First-principles data

MgO (Fm-3m), B on Mg's site next to a vacancy of Mg, charge 0, spin 1/2, about Cs symmetry, nucleus: Mg with 6 O at 2.03 to 2.14 Å, 2.14 Å from the atom with the most spin, mean of 2 alike, the lower in isotropic coupling's size of 2 such; DD-PBE0 on HSE06 geometries (remark: HSE06, which gave the structure, may spread the hole too far); quadrupole coupling eQVzz/h of ²⁵Mg -5.30 MHz; net spin on the atom (in its Voronoi cell) -0.004 electrons